DFT results

formula & space group & system & functional & remark & result \\
\hline
Rb$_{2}$LiDyBr$_{6}$ & Fm$\bar{3}$m, #225 & conduction electrons & HSE06 hybrid DFT & - & thermopower S with 1e+18 carriers/cm³ at 900 K -794 μV/K; thermopower S with 1e+19 carriers/cm³ at 900 K -596 μV/K; thermopower S with 1e+20 carriers/cm³ at 900 K -398 μV/K; thermopower S with 1e+21 carriers/cm³ at 900 K -204 μV/K \\
Ba$_{2}$Cu$_{3}$F$_{12}$ & P$\bar{1}$, #2 & - & PBEsol+U & - & frequency of the highest polar LO mode 542 cm-1 \\
Sr$_{5}$Mo$_{2}$N$_{7}$ & P$\bar{1}$, #2 & p-type transport & r²SCAN with spin–orbit coupling & The undoped crystal's own electrons and holes change the coefficient by 10 μV/K or more up to 10¹⁸ per cm³ at 900 K, and the second set's often at heavier doping and lower temperature too. Those values hang on the gap, and on giving electrons and holes the same relaxation time. r2SCAN usually makes a gap too narrow. HSE06 gives these bands a gap of 2.09 eV; The holes are so heavy that they may hop rather than move in bands, which the calculation assumes & peak thermoelectric power factor per relaxation time at 300 K 2.7 ×10¹⁰ W/(m K² s); peak thermoelectric power factor per relaxation time at 600 K 1.9 ×10¹⁰ W/(m K² s); peak thermoelectric power factor per relaxation time at 900 K 1.3 ×10¹⁰ W/(m K² s) \\
BaYCuTe$_{2}$S & Cmcm, #63 & conduction electrons & r²SCAN with spin–orbit coupling & The undoped crystal's own electrons and holes change the coefficient by 10 μV/K or more up to 10¹⁸ per cm³ at 900 K, and the second set's often at heavier doping and lower temperature too. Those values hang on the gap, and on giving electrons and holes the same relaxation time. r2SCAN usually makes a gap too narrow. HSE06 gives these bands a gap of 1.06 eV & peak thermoelectric power factor per relaxation time at 300 K 3.1 ×10¹⁰ W/(m K² s); peak thermoelectric power factor per relaxation time at 600 K 8.8 ×10¹⁰ W/(m K² s); peak thermoelectric power factor per relaxation time at 900 K 16 ×10¹⁰ W/(m K² s) \\
La$_{2}$MgZnSe$_{5}$ & Cmc2$_{1}$, #36 & - & r2SCAN meta-GGA & - & frequency of the strongest IR mode 176 cm-1; integrated intensity of the strongest infrared absorption band 512 km/mol; total IR intensity 2937 km/mol; frequency of the highest polar LO mode 264 cm-1 \\
alpha-Bi(SeO$_{3}$)Cl & - & conduction electrons & HSE06 with spin–orbit coupling & - & thermopower S with 1e+18 carriers/cm³ at 300 K -619 μV/K; thermopower S with 1e+19 carriers/cm³ at 300 K -422 μV/K; thermopower S with 1e+20 carriers/cm³ at 300 K -238 μV/K; thermopower S with 1e+21 carriers/cm³ at 300 K -96 μV/K \\
CoRe2O8 & P-3m1 & - & r²SCAN+U+rVV10 and HSE06 & has imaginary modes & electronic contribution to the dielectric constant 3.12; refractive index n 1.77; refractive index anisotropy (Δn) 0.086; reflectance in the transparent region below the gap 0.077; electronic polarizability α$_{e}$ 16.7 Å³ per formula unit; frequency of the highest polar LO mode 1035 cm-1 \\
CaV4O10 & Pmm2 & - & r²SCAN+U and HSE06 & - & elastic stiffness constant C$_{44}$ 20.7 GPa; elastic stiffness constant C$_{55}$ 31.9 GPa; elastic stiffness constant C$_{66}$ 63.6 GPa \\
Z-phase CrNbN & - & - & r2SCAN meta-GGA & - & rms vibrational amplitude of chromium along a single axis at T = 298 K 0.055 Å; rms vibrational amplitude of niobium along a single axis at T = 298 K 0.051 Å; rms vibrational amplitude of nitrogen along a single axis at T = 298 K 0.059 Å \\
MgGeF$_{4}$ & C2, #5 & - & r²SCAN+rVV10 and r²SCAN & - & elastic stiffness constant C$_{44}$ 27.3 GPa; elastic stiffness constant C$_{55}$ 16.6 GPa; elastic stiffness constant C$_{66}$ 6.8 GPa; elastic stiffness constant C$_{15}$ 2.4 GPa; elastic stiffness constant C$_{25}$ -7.4 GPa; elastic stiffness constant C$_{35}$ -0.4 GPa \\
La$_{3}$MoO$_{7}$ & Cmcm, #63 & - & r²SCAN+U & - & distance between the nearest molybdenum and oxygen atoms 1.97 Å; distance between the nearest lanthanum and oxygen atoms 2.33 Å \\
Sr$_{3}$Mg$_{2}$Cu$_{2}$P$_{4}$ & P$\bar{3}$m1, #164 & - & r2SCAN meta-GGA & - & frequency of the strongest IR mode 336 cm-1; integrated intensity of the strongest infrared absorption band 1446 km/mol; total IR intensity 4519 km/mol; frequency of the highest polar LO mode 370 cm-1 \\